| crystal | symmetry | case | method | remark | result |
|---|---|---|---|---|---|
| germanium-I | - | Ti at a substitutional site, uncharged defects, concentration 1×10^20 cm^-3 | PBEsol (partly with r2SCAN force constants) + T-matrix and Boltzmann transport | the same calculation in r2SCAN missed its lab check; from a small supercell, whose images affect the defect strongly; the host's gap nearly or wholly closes in this functional | lattice contribution to the thermal conductivity at 200 K 34.6 W/m·K; lattice contribution to the thermal conductivity at 400 K 20.2 W/m·K; lattice contribution to the thermal conductivity at 600 K 14.3 W/m·K |
| amorphous InGaZnO4 of low density (4.75 g/cm³) | - | Ga atom (bonded to 4 O; 3.15 Å from the defect) at an O vacancy holding two H (charge +2; as one H on metal and a hydroxyl; the missing O was bonded to 2 In and 1 Zn; nearest metals In at 2.0 Å, Zn at 2.5 Å, Zn at 2.8 Å, Zn at 3.7 Å and Ga at 4.0 Å) | HSE06 on r2SCAN geometries | such values missed their lab check; a learned potential made the glass; includes a lasting rearrangement of the glass | ⁷¹Ga C_Q 19.1 MHz |
| substrate-free HfO₂ film with a thickness of 6 cation layers, cut parallel to the (001) plane of the polar Pca21 crystal | - | P along c, 1 Cl⁻ added to the P+ surface and 1 H⁺ to the P− surface per 26 Å² | one-shot HSE06 on r2SCAN+rVV10 orbitals and geometries | not checked against measurements; rough, as the bare film leaves this phase | E_ads per charge pair put on the faces of the bare film by taking up HCl (negative if favourable) -0.679 eV |
| saddle point for the gas-phase Rh(CH₂CHCH₂)₃ + AlI₃ → Rh(CH₂CHCH₂)₂I + Al(CH₂CHCH₂)I₂ ligand-exchange reaction | - | singlet PES, step 1/2 | ωB97X-D3(BJ) | - | modulus of the imaginary frequency ω‡ 46 1/cm; net charge of the first reactant fragment from Hirshfeld population analysis 0.42 e |
| amorphous SiO2 with 4.1 OH per nm² | - | reaction O-H* + Ge2H6 → O-GeH2(GeH3)* + H2, 1.45 nm² cell, gas at 10 Pa | transition-state theory on HSE06-D3(BJ)//r2SCAN+rVV10 | r2SCAN+rVV10 missed its lab check on sticking probabilities; one patch of a glass that a learned potential made; the slab has a lower form | Arrhenius Ea of the reaction from the adsorbed state at 250 °C 1.84 eV; base-10 logarithm of the unimolecular rate constant from the adsorbed state in s⁻¹ at 250 °C -6.1; log10(k_rev/s⁻¹) at 250 °C -6.4; lg of the reactive collision probability at the surface at 250 °C -16.1 |
| (111)-oriented silicon with its outermost atoms capped 1:1 by CH₃ | - | surface C atom (bonded to 3 H, and to B of the adsorbate; 2.7 Å above the adsorbate-free surface's top heavy atom) beside reacted BF3 (split into CH3BF2 (with CH3 from the slab, with no bond to the surface) and F (on Si)), adsorbed at an areal density of 0.87/nm² | r2SCAN on r2SCAN+rVV10 geometries | other products may be lower | net Bader charge of the carbon atom in the ground state -0.70 e; Bader charge of C with the core hole (hole charge included) -1.43 e |
| In₂O₃ in the amorphous phase | - | O atom (neighbours In at 2.09 Å (which has 6 O), In at 2.14 Å (5 O), In at 2.17 Å (6 O), In at 2.20 Å (5 O); 3.01 Å from the defect) at an O vacancy (charge 0; the missing O was bonded to 4 In; nearest metals In at 1.6 Å, In at 1.8 Å, In at 2.2 Å, In at 2.5 Å and In at 3.6 Å) | HSE06 ΔSCF on r2SCAN geometries | not checked against measurements; a learned potential made the glass | O 1s core-level shift (CLS) from the mean O binding energy in the pristine film -0.18 eV |
| cubic NiAl (nickel monoaluminide) | Pm3̄m, cubic | Cᵢ migration, CH₄ and H₂ partial pressures of 1 bar each, dilute-solution approximation, compound formation neglected | r2SCAN + harmonic transition-state theory | not checked against measurements | log10 permeability in atoms/(m·s) at 100 °C -32.6; log10 permeability in atoms/(m·s) at 400 °C -5.7; log10 permeability in atoms/(m·s) at 800 °C 7.1 |
| gaseous isopropoxodimethylindium (InMe2(OiPr)) | - | C atom (bonded to H, O and 2 C), isolated molecular species | PBEsol ΔSCF on r2SCAN+rVV10 geometries | its lab check passed, but lacked some of these elements | C 1s core-electron binding energy (CEBE) relative to vacuum after calibration to a single measured line 291.41 eV; ΔEB(C 1s) relative to C bound to 4 H in CH₄(g) 0.57 eV |
| clean Si0.5Ge0.5(001)-2×1 | - | band of the symmetric Si-Cl stretch of Cl bonded to Si (mixed with the Si-Si stretch of SiH bonded to two Cl and Si; one mode per cell) at the reacting site after the step SiH2Cl2(g) → SiHCl2* + H* (at the two atoms of one dimer (bare Si and bare Si)), slab model with a cell area of 2.5 nm² | DFT-PBEsol | the product may have lower forms | harmonic frequency ω 521 1/cm |
| adsorbed SiCl₄ on clean GaAs(110) | - | coverage 0.74 per nm², reacted: split into SiCl3 (on As) and Cl (on Ga), 1 Si-Cl bond opened | RPBE-D3//r2SCAN+rVV10 | the same calculation in r2SCAN+rVV10 missed its lab check; other products may be lower | reactive adsorption energy relative to the gas-phase molecule (negative = exothermic) -1.15 eV |
| clean (001) surface of C54-TiSi₂ | - | reaction HfCp2Me2 → C12H15Hf* + H* (by C-H scission; HfCp2Me2 = bis(cyclopentadienyl)dimethylhafnium), 1.57 nm² surface unit cell, gas-phase pressure of 10 Pa | transition-state theory on optB88-vdW//r2SCAN+rVV10 | r2SCAN+rVV10 missed its lab check on sticking probabilities; a lower, reacted state exists; its electronic state is in doubt; other bonds change too; the slab has a lower form | log10(k_rev/s⁻¹) at 250 °C 12.3 |